Compound, Symmetry, Theory, "Near-Fermi-level density of states (DOS, window half-width ≈ 0.2 eV) [states/eV per atom]"
PdPb3, "Pmmn, orthorhombic", r²SCAN, 0.425